| Crystal | Symmetry | Case | Functional | Result |
|---|---|---|---|---|
| lead aluminum sulfide PbAl2S4 | Cccm | (001) biaxial strain, ε = +1% | GGA-PBEsol | longest Al bond length in the first coordination shell 2.298 Å; strain along the (001) plane normal -0.693 % |
| ordered In0.75Al0.25Sb | Pm | +1% [100] uniaxial strain | GGA-PBE | longest Al bond length in the first coordination shell 2.762 Å; mean ε_trans -0.252 % |
| ordered AlTa0.5Nb0.5N2O | P1 | - | GGA-PBE | longest Al bond length in the first coordination shell 1.909 Å |
| theta-Al2O3 | - | +1.2% [001] uniaxial strain | GGA-PBEsol | longest Al bond length in the first coordination shell 2.004 Å; mean ε_trans -0.401 % |
| Al4P2AsSb | Pmm2 | +3% uniaxial strain along [001] | GGA-PBEsol | longest Al bond length in the first coordination shell 2.627 Å; mean ε_trans -0.958 % |
| yttrium indium aluminum nitride Y3In4AlN8 | C222 | +4.5% [100] uniaxial strain | GGA-PBEsol | longest Al bond length in the first coordination shell 2.329 Å; mean ε_trans -0.971 % |
| ordered Sc0.6Al0.4N | C2/m | (100) biaxial strain, ε = -4.5% | GGA-PBEsol | longest Al bond length in the first coordination shell 2.200 Å; strain along the (100) plane normal 2.717 % |
| ordered AlP0.75As0.25 | Amm2 | (001) biaxial strain, ε = +2% | GGA-PBE | longest Al bond length in the first coordination shell 2.471 Å; strain along the (001) plane normal -1.979 % |
| gallium aluminum phosphide Ga2AlP3 | C222 | (010) biaxial strain, ε = +1.5% | GGA-PBE | longest Al bond length in the first coordination shell 2.393 Å; strain along the (010) plane normal -1.330 % |
| Ru5CuAl6 intermetallic | Cmmm | -2.4% [001] uniaxial strain | GGA-PBEsol | longest Al bond length in the first coordination shell 3.128 Å; mean ε_trans 0.721 % |
| Al2B3N5 | C2 | +1.5% biaxial strain in the (001) plane | GGA-PBEsol | longest Al bond length in the first coordination shell 1.872 Å; strain along the (001) plane normal -0.841 % |
| Al3B5N8 | Pmm2 | P = 1 GPa | rev-vdW-DF2 | longest Al bond length in the first coordination shell 1.879 Å; relative volume change -2.660 % |
| CuCo2AlO4 | C2/m | +0.75% biaxial strain in the (001) plane | GGA-PBEsol | longest Al bond length in the first coordination shell 1.873 Å; strain along the (001) plane normal -0.746 % |
| Sc4InAl3N8 | C2/m | +0.5% uniaxial strain along [100] | GGA-PBE | longest Al bond length in the first coordination shell 2.336 Å; mean ε_trans -0.122 % |
| AlFe2B2 MAB phase | - | (100) biaxial strain, ε = -1% | GGA-PBE | longest Al bond length in the first coordination shell 2.252 Å; strain along the (100) plane normal 0.629 % |
| Ga5AlP5As | Cm | -1% biaxial strain in the (001) plane | LDA | longest Al bond length in the first coordination shell 2.465 Å; strain along the (001) plane normal 0.719 % |
| GaAlAsSb | Pmm2 | -2% uniaxial strain along [100] | GGA-PBE | longest Al bond length in the first coordination shell 2.654 Å; mean ε_trans 0.470 % |
| ordered TiTa0.5Nb0.5Al6 | Pmmm | -1% [100] uniaxial strain | r²SCAN | longest Al bond length in the first coordination shell 2.889 Å; mean ε_trans 0.256 % |
| Al3B5As8 | Cm | (010) biaxial strain, ε = -2% | r²SCAN | longest Al bond length in the first coordination shell 2.431 Å; strain along the (010) plane normal 0.938 % |
| yttrium indium aluminum nitride YIn2Al2N5 | Cm | -2% [010] uniaxial strain | GGA-PBE | longest Al bond length in the first coordination shell 1.971 Å; mean ε_trans 0.561 % |
| gallium aluminum arsenide Ga2AlAs3 | Imm2 | (001) biaxial strain, ε = -1.5% | r²SCAN | longest Al bond length in the first coordination shell 2.444 Å; strain along the (001) plane normal 1.321 % |
| NiCu2Al intermetallic | Cmmm | (010) biaxial strain, ε = -1.5% | GGA-PBE | longest Al bond length in the first coordination shell 2.675 Å; strain along the (010) plane normal 2.235 % |
| AlIn2PAs2 | Cm | +1.6% [010] uniaxial strain | LDA | longest Al bond length in the first coordination shell 2.470 Å; mean ε_trans -0.454 % |
| InAlPAs | Pmm2 | - | GGA-PBE | longest Al bond length in the first coordination shell 2.485 Å |